First-principles data

Ca2MgPd3 (12-32) (R-3m, no. 166) by r²SCAN -> surface energy γ 1.01 J/m²
O6Sn2Th (110) (C2/m, no. 12) by r²SCAN -> surface energy γ 1.04 J/m²